t-HfO$_2$, Sc substitutional on Hf / r²SCAN / scandium displacement from the lattice site in the +1 charge state 0.17 Å